Calculated properties

Formula	Space group	Case	Method	Remark	E_surf [J m⁻²]
SrB6	Pm-3m	(110) surface, 11.8 Å film	PET-OMat-S (machine-learned potential)	-	2.65
rutile MgF2	P42/mnm	(110) surface, 9.8 Å film	LDA	doubtful: it includes the strain energy of another functional's geometry	0.91
SnGe2SeTe2(010)	P3m1	8.5 Å film	PET-MAD-S 1.6 (machine-learned potential)	-	0.29
CsCl-type cesium iodide(110)	Pm-3m	9.9 Å film	PBE+rVV10L	doubtful: it includes the strain energy of another functional's geometry	0.18
monoclinic indium germanate(110)	-	10.6 Å film	SevenNet-l3i5 (machine-learned potential)	-	0.74
rutile hafnium oxide(001)	P42/mnm	6.4 Å film	GGA-PBEsol	-	1.72
HfPdSi	Pnma	(001) surface, 7.5 Å film	PET-MAD-S 1.6 (machine-learned potential)	-	2.54
MnFeTe2(10-10)	P-3m1	3.6 Å film	GGA-PBE	-	0.51
AgLiCl2	R-3m	(10-10) surface, 5.4 Å film	PET-MAD-S 1.6 (machine-learned potential)	-	0.30
Si2CGe(11-20)	R3m	6.7 Å film	r²SCAN	doubtful: the cells may differ in a second way, such as a distortion that only some of them made, so their differences needn't come from the stated change	0.75
RuNiSi4	C2/m	(100) surface, 12.5 Å film	GGA-PBE	-	1.19
BaCu2As2(101)	I4/mmm	11.8 Å film	PET-MAD-S 1.6 (machine-learned potential)	-	0.72
ordered In0.5Ga0.5Bi(001)	P-4m2	4.8 Å film	MACE-MPA-0 (machine-learned potential)	-	0.14
half-Heusler ZrCoBi(110)	-	8.8 Å film	r²SCAN	-	1.57
InAl2PAs2(100)	Imm2	4.1 Å film	rSCAN	doubtful: it includes the strain energy of another functional's geometry	0.63
PtAu2Cu9(0001)	P-3m1	6.4 Å film	EAM (force field)	-	1.33